Simulation summary

* the reaction Ru(C6H6)(chd)* → Ru(cyclo[CCHCHCHCHCH])(chd)* + H* on Ru(10-15) precovered with 5.9 CO per nm², 1.69 nm² cell, chd: 1,3-cyclohexadiene: rev-vdW-DF2 (remark: this method missed its lab check on clean surfaces' barriers) difference in gas-referenced transition-state energy between the covered and clean surfaces (covered − clean) 0.46 eV